* Ca$_{4}$Sn$_{3}$S$_{5}$ [I4/mmm, No. 139]: r2SCAN+rVV10, for the best-conducting or the mean polarisation photon energy at which the imaginary part of the interband dielectric function reaches 1 (highest-conductivity polarization or polarization average) 0.56 eV
* ZnGa$_{2}$SnN$_{4}$ [I-4, No. 82], temperature: 300, grain: 20: Boltzmann equation in the hybrid HSE06 direction-averaged lattice thermal conductivity κ$_{lat}$ at 300 K from the HSE06 phonon BTE 65.71 W m-1 K-1, lowest principal lattice thermal conductivity (LTC) at 300 K from an HSE06 phonon BTE calculation 65.23 W m-1 K-1, ratio of maximum to minimum directional lattice thermal conductivity at 300 K from the Boltzmann transport equation with HSE06 1.02, HSE06-BTE average phonon linewidth normalized by frequency at 300 K 0.32 %, ratio of coherences' conductivity κ$_{C}$ to total lattice thermal conductivity at 300 K (Boltzmann equation, HSE06) 0.12 %, directionally averaged HSE06 κ$_{L}$ at 300 K with 20 nm grains 8.9 W m-1 K-1